Simulation summary

compound  space group  system  functional  E$_{rel}$ (reference: Cm ordering, 71% unlike pairs) [meV per atom]
Cd3SSeTe  Cm  Cm-type order, 57% pairs of dissimilar atoms  Stillinger-Weber (force field)  5.492